Crystal  Symmetry  Case  Method  Remark  Result
HfZrO4  Pc, no. 7  Si on the Hf site, polar orthorhombic phase, Hf and Zr in alternate (001) planes, charge 0, atom: O with 2 Zr at 2.04 to 2.17 Å and 1 Hf at 2.07 Å, 2.4 Å from the defect  PBEsol ΔSCF on r2SCAN geometries  such values missed their lab check  O 1s core-level shift relative to the same site in the perfect crystal -0.75 eV; O 1s core-level binding energy shift relative to the average over O sites in the perfect crystal -0.52 eV
cuprite (Cu2O)  -  vacancy–N defect pair (V(O)–N(O)), charge -1, atom: O with 4 Cu at 1.84 to 1.95 Å, 3.4 Å from the defect  r2SCAN ΔSCF  such values missed their lab check  change in oxygen 1s binding energy from its perfect-crystal value -0.80 eV; initial-state contribution to the O 1s core-level shift relative to the perfect crystal -0.67 eV; core-hole screening component of the oxygen 1s XPS chemical shift vs. the defect-free crystal -0.13 eV
hydroxylated m-HfO2(-111) with terminal and bridging OH coverages of 2.3 and 2.3 nm⁻²  -  O atom (bonded to C and Si) of intact adsorbed (3-aminopropyl)triethoxysilane, adsorption density 0.76 nm⁻²  r2SCAN ΔSCF on r2SCAN+rVV10 geometries  not checked against measurements; partly dissociated, with a bond stretched by over 18%; a bond of the surface opens  core-level O 1s binding-energy shift (relative to O bonded to C and Si in gaseous APTES) -0.83 eV; initial-state part of the O 1s shift (relative to O bonded to C and Si in gaseous APTES) 0.31 eV; final-state (screening) part of the O 1s shift (relative to O bonded to C and Si in gaseous APTES) -1.14 eV
SiO2 on GaN(1-100)  -  O atom (bonded to 2 Si at 1.59 to 1.60 Å with an angle of 148°; 5.6 Å into the amorphous SiO2 from the interface) in a stack  PBEsol ΔSCF on HSE06 geometries  atoms' shifts narrowly missed their lab check; one small model of the interface  O 1s chemical shift from the average binding energy in the bulk-like region of the amorphous SiO2 0.05 eV; O 1s binding-energy shift in the initial-state approximation, referenced to the mean line inside the amorphous SiO2 layer 0.07 eV; electronic relaxation contribution to the O 1s BE shift from the average over interior oxygen atoms of the amorphous SiO2 -0.02 eV
SiO2 on (111) silicon  -  O atom (bonded to 2 Si at 1.64 Å with an angle of 122°; 2.6 Å from the defect's centre; 2.6 Å into the amorphous SiO2 from the interface) at an O vacancy (charge 0; 2.2 Å into the amorphous SiO2 from the interface) in a stack  r2SCAN ΔSCF on HSE06 geometries  atoms' shifts narrowly missed their lab check; one small model of the interface  O 1s core-level shift with respect to the mean binding energy in the interior of a-SiO2 without the defect -0.65 eV
clean, distorted cubic TaN(100) surface  -  O atom (bonded to H and C, and to Ta of the surface) of intact adsorbed iPrOH, adsorption density 0.65 nm⁻²  RPBE ΔSCF on r2SCAN+rVV10 geometries  not checked against measurements; the thin slab distorts; the surface is metastable, as it has a lower form; the slab is probably too thin, so it may be 0.4 eV off  core-level O 1s binding-energy shift (relative to O bonded to H and C in gaseous iPrOH, after adding the adsorbate-free surface's work function) -0.97 eV
clean (100) surface of silicon with p(2×2) ordering of buckled dimers  -  O atom (bonded to C, and to Si of the surface) of intact adsorbed HCOOH, adsorption density 0.85 nm⁻²  r2SCAN ΔSCF on r2SCAN+rVV10 geometries  not checked against measurements; at best metastable, as a reacted form is lower  O 1s binding energy shift relative to O bonded to C in gas-phase HCOOH -2.93 eV; ΔBE_initial(O 1s) vs. O bonded to C in HCOOH(g) 0.34 eV; O 1s BE shift due to final-state effects, referenced to O bound to C in HCOOH vapor -3.27 eV
hydroxylated α-cristobalite SiO2(101) (single silanols, 4.9 OH/nm²)  -  O atom (in CH4InO; bonded to H and In; accepting an H bond from O) of the adsorbed product of the step O-InMe2* + H2O → O-InMe(OH)* + CH4 (earlier: InMe3 binds at O-H and loses Me as CH4), adsorption density 0.61 nm⁻²  r2SCAN ΔSCF on r2SCAN+rVV10 geometries  not checked against measurements; the product may have lower forms  shift in O 1s core ionisation energy relative to oxygen attached to 2 H in H2O gas -2.52 eV; initial-state O 1s chemical shift referenced to O bonded to 2 H atoms in the free H2O molecule 0.02 eV; final-state contribution to the O 1s core-level shift relative to O bonded to 2 H in gas-phase H2O -2.54 eV
Si4O5N2 on Si(001)  -  O atom (bonded to 2 Si at 1.63 to 1.64 Å with an angle of 147°; 2.7 Å from the defect's centre; 2.7 Å into the amorphous Si4O5N2 from the interface) at a Si dangling bond (backed by three Si, a model of the Pb1 centre) with added OH (charge 0; 0.1 Å into the amorphous Si4O5N2 from the interface) in a stack  HSE06 ΔSCF  atoms' shifts narrowly missed their lab check; one small model of the interface  O 1s core-level shift with respect to the mean binding energy in the interior of a-Si4O5N2 without the defect 0.05 eV
Ru(0001)-(2×2) with 0.25 ML of O in hcp sites  -  O atom (bonded to H and C; donating an H bond to O) of intact adsorbed tBuCOOH, adsorption density 0.99 nm⁻²  RPBE ΔSCF on r2SCAN+rVV10 geometries  not checked against measurements  core-level O 1s binding-energy shift (relative to O bonded to H and C in gaseous tBuCOOH, after adding the adsorbate-free surface's work function) -1.50 eV
amorphous 2:2:1 indium-gallium-zinc oxide  -  O atom (of a hydroxyl; neighbours In at 2.15 Å (which has 5 O), In at 2.22 Å (7 O); H at 0.980 Å; 0.98 Å from the defect) at interstitial H (charge -1; as a hydroxyl; nearest metals Zn at 2.4 Å, In at 2.7 Å, In at 2.8 Å, Ga at 2.9 Å and In at 3.1 Å)  r2SCAN ΔSCF  a learned potential made the glass; metals trap two of the electrons, and in HSE06 such forms are almost never as stable as charge +1; without the cell's charged background, about 0.2 eV higher per unit of positive charge  O 1s BE shift vs. mean O BE of the defect-free film 0.48 eV
HfO2 (monoclinic, (010) orientation) between TiN(001) electrode layers  -  O atom (bonded to 3 Hf at 2.10 to 2.21 Å and 1 Ti at 2.23 Å; 2.1 Å into the monoclinic HfO2(010) from the electrode's outer plane) in a stack  r2SCAN ΔSCF  atoms' shifts narrowly missed their lab check; one small model of the interface; the stack has a lower, rebuilt form; the shift's zero is unsure by a few tenths of an eV  O 1s binding energy shift relative to the average in monoclinic HfO2(010) at 3 to 5.5 Å from the metal 0.22 eV
amorphous InGaO_x (In/Ga = 3/1)  -  O atom (neighbours Ga at 1.91 Å (which has 5 O), Ga at 1.93 Å (5 O), In at 2.13 Å (5 O); 3.03 Å from the defect) at an O vacancy (charge 0; the missing O was bonded to 1 In and 2 Ga; nearest metals Ga at 2.0 Å, In at 2.0 Å, Ga at 2.7 Å, Ga at 3.2 Å and In at 3.5 Å)  LAK ΔSCF on r2SCAN geometries  not checked against measurements; a learned potential made the glass  O 1s BE shift vs. mean O BE of the defect-free film 0.05 eV
amorphous 1:3:6 indium-gallium-zinc oxide  -  O atom (neighbours Zn at 1.87 Å (which has 4 O), In at 2.05 Å (5 O), In at 2.07 Å (6 O); 2.4 Å from the defect) at interstitial H (charge -1; as H on metal; nearest metals Ga at 1.6 Å, Zn at 2.1 Å, In at 2.7 Å, Zn at 3.2 Å and Ga at 3.3 Å)  r2SCAN ΔSCF  not checked against measurements; a learned potential made the glass; usually not the lowest form at this charge; includes a lasting rearrangement of the glass; without the cell's charged background, about 0.2 eV higher per unit of positive charge  O 1s BE shift vs. mean O BE of the defect-free film -0.82 eV
low-density amorphous structure of InGaZnO4 at 5.53 grams per cubic centimetre  -  O atom (neighbours Ga at 1.88 Å (which has 4 O), Ga at 1.91 Å (4 O), Zn at 2.06 Å (4 O), Zn at 2.40 Å (4 O); 2.29 Å from the defect) at an O vacancy (charge 0; the missing O was bonded to 1 In, 1 Ga and 1 Zn; nearest metals Zn at 2.2 Å, In at 2.2 Å, Ga at 2.6 Å, Zn at 3.2 Å and Zn at 3.3 Å)  LAK ΔSCF on r2SCAN geometries  not checked against measurements; a learned potential made the glass; it may ionize in a larger cell  O 1s BE shift vs. mean O BE of the defect-free film 1.24 eV
amorphous InZnO_x (In/Zn = 1/3)  -  O atom (neighbours Zn at 2.02 Å (which has 4 O), Zn at 2.04 Å (4 O), Zn at 2.05 Å (4 O), In at 2.20 Å (5 O); 2.07 Å from the defect) at an O vacancy (charge +2; the missing O was bonded to 1 In and 3 Zn; nearest metals Zn at 1.9 Å, In at 2.6 Å, Zn at 2.7 Å, Zn at 2.7 Å and Zn at 3.1 Å)  HSE06 ΔSCF on r2SCAN geometries  not checked against measurements; a learned potential made the glass; without the cell's charged background, about 0.2 eV higher per unit of positive charge  O 1s BE shift vs. mean O BE of the defect-free film 0.63 eV
amorphous 2:1:1 indium-gallium-zinc oxide  -  O atom (of a hydroxyl; neighbours Zn at 2.04 Å (which has 4 O), Zn at 2.18 Å (4 O), In at 2.18 Å (6 O); H at 0.989 Å; 0.99 Å from the defect) at interstitial H (charge -1; as a hydroxyl; nearest metals In at 2.5 Å, Zn at 2.5 Å, In at 2.6 Å, In at 2.6 Å and Zn at 2.7 Å)  r2SCAN ΔSCF  a learned potential made the glass; metals trap two of the electrons, and in HSE06 such forms are almost never as stable as charge +1; without the cell's charged background, about 0.2 eV higher per unit of positive charge  O 1s BE shift vs. mean O BE of the defect-free film 1.46 eV
W(110)/m-HfO2(010)/W(110) MIM structure with 5.6 added oxygen atoms per nm²  -  O atom (bonded to 1 Al at 2.00 Å, 2 W at 2.12 to 2.33 Å and 1 Hf at 2.28 Å; bonded to the added Al; 1.8 Å into the monoclinic HfO2(010) from the electrode's outer plane) at Al on Hf's site (3.0 Å into the monoclinic HfO2(010) from the electrode's outer plane) in a stack  LAK ΔSCF on r2SCAN geometries  atoms' shifts narrowly missed their lab check; one small model of the interface; the shift's zero is unsure by a few tenths of an eV  O 1s core-level shift relative to the mean binding energy 3 to 5.5 Å from the metal in defect-free monoclinic HfO2(010) -0.58 eV
amorphous 5:1:6 indium-gallium-zinc oxide  -  O atom (neighbours Ga at 1.88 Å (which has 4 O), Zn at 2.02 Å (4 O), In at 2.15 Å (6 O), Zn at 2.19 Å (5 O)), quenched, defect-free, sample ID 2  LAK ΔSCF on r2SCAN geometries  not checked against measurements; a learned potential made the glass  O 1s BE shift vs. mean O BE of the defect-free film 0.21 eV
amorphous InZnO_x (In/Zn = 5/1)  -  O atom (of a hydroxyl; neighbours In at 2.17 Å (which has 6 O), In at 2.17 Å (5 O), In at 2.18 Å (5 O); H at 1.048 Å; 1.05 Å from the defect) at interstitial H (charge -1; as a hydroxyl; nearest metals In at 2.7 Å, In at 2.8 Å, In at 2.8 Å, In at 2.8 Å and In at 2.9 Å)  LAK ΔSCF on r2SCAN geometries  a learned potential made the glass; metals trap two of the electrons, and in HSE06 such forms are almost never as stable as charge +1; includes a lasting rearrangement of the glass; without the cell's charged background, about 0.2 eV higher per unit of positive charge  O 1s BE shift vs. mean O BE of the defect-free film 0.85 eV
bilayer of a-Al2O3 on top of a-InGaZn4O7  -  O atom (bonded to 3 Al at 1.80 to 1.90 Å; 1.9 Å from the defect's centre; 3.8 Å into the amorphous Al2O3 from the interface) at an O vacancy (charge +2; 5.1 Å into the amorphous Al2O3 from the interface) in a stack  HSE06 ΔSCF  atoms' shifts narrowly missed their lab check; one small model of the interface; includes a wider rearrangement of the stack; includes this model's interface dipole  O 1s core-level shift with respect to the mean binding energy in the interior of a-InGaZn4O7 without the defect 2.55 eV
bilayer of a-HfO2 on top of a-InGaZnO4  -  O atom (bonded to 2 Zn at 1.85 to 1.87 Å and 1 In at 2.01 Å; 3.8 Å from the defect's centre; at the interface) at an O vacancy with added F (charge +1; 0.8 Å into the amorphous InGaZnO4 from the interface) in a stack  PBEsol ΔSCF on HSE06 geometries  atoms' shifts narrowly missed their lab check; one small model of the interface; includes a wider rearrangement of the stack; atoms move off their sites  O 1s binding energy shift with respect to the same atom without the defect 0.46 eV; initial-state component of the O 1s CLS vs. the same atom in the defect-free cell 0.41 eV; final-state (screening) contribution to the O 1s binding energy shift relative to the same atom in the defect-free structure 0.05 eV
In-terminated InP(001)/HfO2 heterostructure  -  O atom (bonded to 3 Hf at 2.03 to 2.29 Å; 2.2 Å into the amorphous HfO2 from the interface) in a stack  PBEsol ΔSCF on HSE06 geometries  atoms' shifts narrowly missed their lab check; one small model of the interface  O 1s chemical shift from the average binding energy in the bulk-like region of the amorphous HfO2 -0.17 eV; O 1s binding-energy shift in the initial-state approximation, referenced to the mean line inside the amorphous HfO2 layer -0.06 eV; electronic relaxation contribution to the O 1s BE shift from the average over interior oxygen atoms of the amorphous HfO2 -0.11 eV
amorphous In-Ga oxide (In:Ga = 1:5)  -  O atom (neighbours Ga at 1.87 Å (which has 4 O), Ga at 1.89 Å (4 O), In at 2.11 Å (5 O); 2.23 Å from the defect) at an O vacancy (charge 0; the missing O was bonded to 3 Ga; nearest metals Ga at 1.5 Å, Ga at 1.6 Å, Ga at 2.3 Å, In at 3.1 Å and Ga at 3.4 Å)  HSE06 ΔSCF on r2SCAN geometries  not checked against measurements; a learned potential made the glass  O 1s BE shift vs. mean O BE of the defect-free film 0.51 eV
amorphous In-Ga-Zn oxide (In:Ga:Zn = 5:1:3)  -  O atom (of those within 4 Å) whose 1s level changes most at an O vacancy holding one H (charge -1; with two electrons trapped on metals)  r2SCAN ΔSCF  not checked against measurements; a learned potential made the glass; without the cell's charged background, about 0.2 eV higher per unit of positive charge; most sites may ionize in a larger cell; most sites are probably less stable than at charge +1  mean O 1s core-level binding-energy shift over 6 sites (relative to the O mean in the defect-free film) -0.79 eV; XPS binding-energy shift of O 1s from the oxygen average in the defect-free film (lowest value among 6 sites) -1.43 eV; highest O 1s core-level shift among 6 sites, relative to the mean O 1s binding energy of the defect-free film -0.11 eV
amorphous 3:1:2 indium-gallium-zinc oxide  -  O atom (neighbours Zn at 1.89 Å (which has 4 O), In at 2.05 Å (4 O), In at 2.08 Å (5 O); 3.48 Å from the defect) at interstitial H (charge -1; as H on metal; nearest metals Zn at 1.7 Å, In at 2.0 Å, Ga at 2.9 Å, Zn at 2.9 Å and Zn at 3.2 Å)  LAK ΔSCF on r2SCAN geometries  not checked against measurements; a learned potential made the glass; usually not the lowest form at this charge; without the cell's charged background, about 0.2 eV higher per unit of positive charge  O 1s BE shift vs. mean O BE of the defect-free film -0.14 eV
amorphous In-Ga-Zn oxide (In:Ga:Zn = 1:1:2)  -  O atom (neighbours Ga at 1.89 Å (which has 4 O), Zn at 1.97 Å (4 O), Zn at 2.01 Å (4 O), Zn at 2.04 Å (4 O); 2.21 Å from the defect) at an O vacancy (charge +2; the missing O was bonded to 2 Ga and 1 Zn; nearest metals Ga at 1.7 Å, Zn at 1.9 Å, Ga at 1.9 Å, Zn at 3.3 Å and In at 3.3 Å)  r2SCAN ΔSCF  not checked against measurements; a learned potential made the glass; the structure isn't a minimum in HSE06; includes a lasting rearrangement of the glass; without the cell's charged background, about 0.2 eV higher per unit of positive charge  O 1s BE shift vs. mean O BE of the defect-free film 0.94 eV
amorphous Al2O3 on amorphous In3GaZn2O8  -  O atom (bonded to 2 Al at 1.87 to 1.94 Å, 1 Zn at 2.04 Å and 1 In at 2.35 Å; 0.2 Å into the amorphous In3GaZn2O8 from the interface) in a stack  r2SCAN ΔSCF on HSE06 geometries  atoms' shifts narrowly missed their lab check; one small model of the interface  O 1s chemical shift from the average binding energy in the bulk-like region of the amorphous In3GaZn2O8 0.93 eV
Hf0.5Zr0.5O2-on-SiO2 dielectric stack on the (001) surface of silicon  -  O atom (bonded to 1 Si at 1.63 Å, 1 Hf at 2.17 Å and 1 Zr at 2.21 Å; 0.5 Å into the amorphous SiO2 from the SiO2/Hf0.5Zr0.5O2 interface nearest the channel's upper face) in a stack  r2SCAN ΔSCF on HSE06 geometries  atoms' shifts narrowly missed their lab check; one small model of the interface  O 1s binding energy shift with respect to the average peak position within the amorphous SiO2 on the upper surface of the channel -0.68 eV
amorphous 10:1:1 indium-gallium-zinc oxide  -  O atom (neighbours Ga at 1.85 Å (which has 5 O), In at 2.13 Å (5 O), In at 2.20 Å (5 O), In at 2.21 Å (6 O); 2.43 Å from the defect) at interstitial H (charge -1; as H on metal; nearest metals In at 2.0 Å, In at 2.0 Å, In at 2.5 Å, In at 3.0 Å and Zn at 3.1 Å)  HSE06 ΔSCF on r2SCAN geometries  not checked against measurements; a learned potential made the glass; usually not the lowest form at this charge; without the cell's charged background, about 0.2 eV higher per unit of positive charge  O 1s BE shift vs. mean O BE of the defect-free film -0.05 eV
amorphous HfO2 and amorphous SiO2 between TiN(001) electrodes with 1.7 more O per nm²  -  O atom (bonded to 1 Ti at 2.06 Å, 2 Hf at 2.14 to 2.21 Å and 1 La at 2.48 Å; bonded to the added La; 2.1 Å into the amorphous HfO2 from the electrode's outer plane) at La on Hf's site (2.9 Å into the amorphous HfO2 from the electrode's outer plane) in a stack  PBEsol ΔSCF on r2SCAN geometries  atoms' shifts narrowly missed their lab check; one small model of the interface; includes a wider rearrangement of the stack; the shift's zero is unsure by a few tenths of an eV  ΔEB(O 1s) relative to the mean EB 3 to 5.5 Å from the metal in amorphous HfO2 without the defect -0.58 eV; initial-state contribution to the O 1s core-level shift relative to the average line 3 to 5.5 Å from the metal in defect-free amorphous HfO2 -0.28 eV; O 1s core-level shift due to final-state effects, taking as reference the mean line 3 to 5.5 Å from the metal in the defect-free amorphous HfO2 layer -0.30 eV
pristine RuAl (110) facet  -  O atom (in O3Ru; bonded to Ru, and to 2 Al and Ru of the surface) of reacted RuO4 (split into O2Ru (on Al and Ru) and 2 × O (on Al and Ru)), adsorption density 1.00 nm⁻²  PBEsol ΔSCF on r2SCAN+rVV10 geometries  not checked against measurements; other products may be lower  ΔBE(O 1s) vs. O bonded to Ru in RuO4(g) (adsorbate-free surface work function Φ added) -4.47 eV